Calculated properties

| formula | symmetry | system | method | result |
|---|---|---|---|---|
| hafnium disulfide | #166 | T = 300 K | r2SCAN+rVV10 | wavenumber below which vibrational modes carry 50% of the heat current 44 cm^-1; wavenumber below which vibrational modes carry 90% of the heat current 119 cm^-1 |
| Ag₂MgGeSe₄ | #82 | electrons | HSE06 + spin-orbit coupling | peak thermoelectric power factor per relaxation time at 300 K 1.5 ×10¹⁰ W/(m K² s); peak thermoelectric power factor per relaxation time at 600 K 6.5 ×10¹⁰ W/(m K² s); peak thermoelectric power factor per relaxation time at 900 K 15 ×10¹⁰ W/(m K² s) |
| AgCuCdSiTe₄ | #82 | - | HSE06 + spin-orbit coupling | intrinsic σ/τ at 600 K 0.00028 ×10¹⁸ per Ω m s; intrinsic σ/τ at 900 K 0.013 ×10¹⁸ per Ω m s |
| chalcopyrite zinc tin arsenide | #122 | - | r2SCAN+rVV10 | a-axis CTE at 300 K 6.8 10⁻⁶/K; α_b (300 K) 6.8 10⁻⁶/K; lattice thermal expansion coefficient (1/c)(dc/dT) at 300 K 5.9 10⁻⁶/K |